DFT results

low-density a-InGaZnO4 model with ρ = 4.75 g·cm⁻³, O atom (neighbours Ga at 1.83 Å (which has 4 O), Zn at 2.00 Å (3 O), In at 2.09 Å (4 O); 2.55 Å from the defect) at interstitial H (charge 0; as H on metal; nearest metals In at 1.8 Å, Ga at 3.0 Å, Ga at 3.6 Å, Zn at 3.6 Å and Zn at 4.3 Å) by r2SCAN meta-GGA (remark: a learned potential made the glass; the structure isn't a minimum in HSE06; this form is never the stable one in HSE06) -> ¹⁷O isotropic hyperfine coupling constant -32.0 MHz, principal value of A(¹⁷O) with the smallest magnitude 2.0 MHz, ¹⁷O hyperfine tensor eigenvalue of second-largest magnitude 2.0 MHz, principal value of A(¹⁷O) with the largest magnitude -100 MHz
amorphous SiO2 with 4.1 OH per nm², reaction O-H* + RuO4 → O-RuO3(OH)* at a full inhibitor layer of methanesulfonic acid (bound by MeSO3H + OH* → CH3SO3* + H2O; 3.4 per nm²), less one molecule per cell,, 1.45 nm² cell by r2SCAN+rVV10 (remark: not checked against measurements; one patch of a glass that a learned potential made; the slab has a lower form) -> transition-state energy relative to the separated reactants 0.85 eV, transition-state energy relative to the adsorbed state 1.46 eV, inhibitor-induced shift in transition-state energy (inhibited minus uninhibited surface, each at its best site) 0.21 eV, ΔE, separated reactants → adsorbed products 0.52 eV
polar orthorhombic HfO2(001) thin film (space group Pca2_1) with silicon-terminated NiSi2(001) top and bottom electrodes shorted together, 8 cation layers, fluorite (C1) NiSi2 pseudomorphic to the film, single ferroelectric domain, abrupt junctions, P relative to centrosymmetric cubic fluorite by r2SCAN+rVV10 (remark: this method missed its lab check; the electrode is strained by up to 6.7%; an electrode reconstructed; includes any change in the interface's bonding) -> ΔΦ_B for electrons (P away from electrode − P toward electrode) 0.30 eV, electron barrier change ΔΦ_n upon switching, scaled to the thick-film limit (polarization away from the electrode minus toward it) 0.31 eV, λ_eff 0.025 angstrom
gas-phase dissociation Cu(acac)2 → Cu(acac) + acac, acac: acetylacetonato by PBE0-D3(BJ)//ωB97X-D3(BJ) (remark: not checked against measurements) -> 0 K bond dissociation energy 3.17 eV
formation of PtH(OH)Cl2(CO) from PtCl2(CO) and H2O by gas-phase oxidative addition by PW6B95-D3(BJ)//ωB97X-D3(BJ) (remark: the same calculation in ωB97M-V missed its lab check on transition metals' reaction enthalpies) -> ΔH_rxn at 298 K 61.4 kJ mol⁻¹
Al(CH3) + H → Al + CH4 (all species adsorbed on Ru(10-11)) by optB88-vdW//rev-vdW-DF2 (remark: this method puts whole depositions too far uphill) -> reaction energy with each species adsorbed separately 0.45 eV
HfO2 in the tetragonal P42/nmc structure with In replacing 6.25% of the cations, charge-balanced by vacancies on 1.56% of the O sites, 0% biaxial strain relative to the polar phase's (111) plane, lowest-energy orientation for this phase, one Hf30In2O63 SQS cell by r2SCAN+rVV10 (remark: this method missed its lab check; the tetragonal cell is distorted, and is tetragonal only on average) -> ε_r^S (static, mean) 29.6, static permittivity normal to the film at fixed strain, with its fourfold axis at about 55° to the film's normal 31.0, ε_min^S (static, smallest principal value) 19.0, intermediate principal value of the clamped static dielectric tensor 32.5, highest principal static relative permittivity at constant strain 37.1
otherwise clean (2×4)-reconstructed (001) surface of InP with mixed dimers, reaction C2H5* → H* + C2H4(g) (β-hydride elimination; the group's β H atom goes to a surface P atom that is bonded to its site) at the two atoms of one dimer (In-C2H5 and bare P), 2.77 nm² surface cell by rev-vdW-DF2//r2SCAN+rVV10 (remark: not checked against measurements) -> activation energy barrier (E_a) 1.07 eV, energy barrier of the reverse surface reaction, from adsorbed products 0.37 eV
Langmuir–Hinshelwood step cyclo[C(O)CH2CHCHCHCHCHCH](a) + O(a) → cyclo[C(O)CHCHCHCHCHCHCH](a) + OH(a) over Cu(111) by r2SCAN+rVV10//rev-vdW-DF2 (remark: not checked against measurements) -> reaction energy with each species adsorbed separately -0.51 eV
B2 ruthenium monoaluminide (space group Pm-3m, No. 221) by r2SCAN meta-GGA (remark: not checked against measurements) -> closed hole pocket share of the Fermi surface area 68 %, open-sheet share of the Fermi surface area 32 %
amorphous In-Ga-Zn oxide (In:Ga:Zn = 1:3:2), Zn atom (bonded to 4 O at 1.87 to 2.10 Å), defect-free, quenched sample 4 by r2SCAN meta-GGA (remark: such values missed their lab check; a learned potential made the glass) -> ⁶⁷Zn C_Q 24.4 MHz, electric-field-gradient (EFG) asymmetry η 0.69
α-In2Se3/α-In2Se3 bilayer (top layer fourfold side down, bottom layer fourfold side up) undergoing interlayer translation from AcBbA BcCaB to AcBbA CaAbC, ε_xx = ε_yy = +1%, atomic planes listed from the bottom, A/B/C for anions and a/b/c for cations by DFT-LDA (remark: not checked against measurements; a layer's own planes slip at some shifts, so it may keep its form only by symmetry; a change to the β form may be easier than sliding) -> activation energy for interlayer sliding 23.44 meV per unit cell, interlayer slip barrier per unit interface area 1.673 meV/Å²
the transition state of the gas-phase silylation Nb((CH3)3CN)(N(CH3)2)3 + SiH4 → Nb((CH3)3CN)(N(CH3)2)2(SiH3) + HN(CH3)2, singlet path by ωB97X-D3(BJ) -> imag. freq. (abs. value) 570 1/cm, net Hirshfeld charge on the first reactant moiety 0.40 e
gas-phase dissociation Rh(CO)(PMe3) → Rh(CO) + PMe3 by PBE0-D3(BJ)//ωB97X-D3(BJ) (remark: not checked against measurements) -> 0 K bond dissociation energy 1.86 eV
O(ads) on CoSi2(110), Co/Si-terminated by rev-vdW-DF2 -> shortest interfacial O–Si bond, adsorbate O to surface Si 1.70 angstrom
gaseous RuO(OH)2⁻, doublet, anion of: dihydroxooxoruthenium by B2GP-PLYP-D3(BJ)//ωB97X-D3(BJ) -> electronic spin-state splitting E_quartet − E_doublet 0.59 eV